{"formula": "LaFe2Si", "sg": "R-3m", "xc": "rSCAN", "remark": "doubtful: it includes the strain energy of another functional's geometry", "energy of formation [eV/atom]": -0.25}
{"formula": "AuCu₃Ni₂", "sg": "P4/mmm", "xc": "OFR2", "energy of formation [eV/atom]": 0.05}
{"formula": "LaPdGeN", "sg": "P4/nmm", "xc": "r2SCAN meta-GGA", "lattice constant a [Å]": 3.982, "lattice constant c [Å]": 8.864, "density [g/cm³]": 7.844, "mean distance to the nearest neighbour [Å]": 2.157}
{"formula": "NaIrSe2", "sg": "P-3m1", "xc": "DFT (PBEsol)", "energy of formation [eV/atom]": -0.60}
{"formula": "As₄CdHgSr₄", "sg": "Cm", "xc": "r2SCAN meta-GGA", "mean electron mass [m_e]": 0.11}
{"formula": "Na2CaPbBr6", "sg": "R3", "xc": "DFT (PBEsol)", "elastic constant C33 [GPa]": 28.46, "elastic constant C44 [GPa]": 9.60, "Poisson's ratio (Hill average)": 0.346, "longitudinal speed of sound in a polycrystal [km/s]": 2.762, "transverse speed of sound in a polycrystal [km/s]": 1.341, "elastic Debye temperature [K]": 141.8}
{"formula": "CsCdP", "sg": "P63/mmc", "xc": "DFT (PBEsol)", "volume [Å³/atom]": 31.5}
{"formula": "Ag₂Al₂SSe₃", "sg": "C2", "xc": "MACE-MPA-0 (machine-learned potential)", "bulk modulus [GPa]": 52}
{"formula": "RuGe", "sg": "P6/mmm", "case": "on the lattice of FeGe", "xc": "r2SCAN meta-GGA", "mean distance to the nearest neighbour [Å]": 2.502, "mean distance from the Ru site to its 10 nearest neighbours [Å]": 2.504}
{"formula": "Au₃TaZn₂", "sg": "P4/mmm", "case": "using the TaCu₃Zn₂ cell parameters", "xc": "r2SCAN meta-GGA", "density of states within about 0.2 eV of the Fermi level [states/eV per atom]": 0.311, "Drude plasma energy (mean over directions) [eV]": 7.638, "Drude plasma energy (in the basal plane) [eV]": 8.541, "Drude plasma energy (along c) [eV]": 5.398, "resistivity times mean free path, ρλ (mean over directions) [10⁻¹⁶ Ω m²]": 8.685, "resistivity times mean free path, ρλ (in the basal plane) [10⁻¹⁶ Ω m²]": 6.947}
{"formula": "L12 AuNi₃", "xc": "PET-OMat-S (machine-learned potential)", "remark": "without LO-TO splitting", "top optical phonon [cm-1]": 244}
{"formula": "Ta₅W", "sg": "Cmmm", "xc": "rev-vdW-DF2", "volume [Å³/atom]": 17.5}
{"formula": "AlLaLiZn₂", "sg": "Imm2", "case": "using the LaPdZn₂Al cell parameters", "xc": "OFR2", "density of states within about 0.2 eV of the Fermi level [states/eV per atom]": 0.844}
{"formula": "NaLiO", "sg": "F-43m", "xc": "SOGGA", "volume [Å³/atom]": 11.4}
{"formula": "Bi₂CoO₆", "sg": "P-31m", "case": "+0.8% uniaxial strain parallel to [0001]", "xc": "r2SCAN meta-GGA", "lattice constant a [Å]": 5.444, "density [g/cm³]": 8.380}
{"formula": "GeLu₂MgO₆", "sg": "R3", "xc": "r2SCAN meta-GGA", "density [g/cm³]": 8.136, "mean distance to the nearest neighbour [Å]": 1.972, "lattice constant a [Å]": 5.329, "lattice constant c [Å]": 13.52, "mean distance from the Lu site to its 6 nearest neighbours [Å]": 2.254}